Compound & Space group & Functional & Remark & Result \\
\hline
V$_6$Ga$_2$C & No. 123 & PBEsol & without LO-TO splitting & top zone-centre optical mode 735 1/cm \\
ordered Al$_2$Sn$_{0.5}$Si$_{0.5}$Te & No. 82 & mBEEF & - & heat of formation -0.20 eV per atom \\